Computed values

compound  space group  theory  remark  result
Sn(BF4)2  C2/m, No. 12  r²SCAN+rVV10  has imaginary modes  lowest phonon frequency ω_min (imaginary shown as negative) -84 cm⁻¹; high-frequency edge of the phonon DOS 1198 cm⁻¹; zone-center wavenumber ν_LO of the highest longitudinal mode 1197 cm⁻¹
Se  C2221  r²SCAN+rVV10 and r²SCAN  -  maximum effective transverse piezoelectric coefficient e_31,f 0.33 C/m2; largest energy harvesting figure of merit e_31,f²/ε 1.4 GPa